Calculated properties

Q: What does HSE06-D3//r²SCAN+rVV10 give for SiMe3Cl adsorbed on hydroxylated wurtzite ZnO(10-10), with 3.0 terminal OH, 3.0 bridging OH and 3.0 H2O per nm² (intact molecule, surface coverage 0.75 nm^-2) (remark: not checked against measurements; at best metastable, as a reacted form is lower in r2SCAN+rVV10)?
A: The electronic adsorption energy ΔE_ads, exothermic negative is -0.56 eV.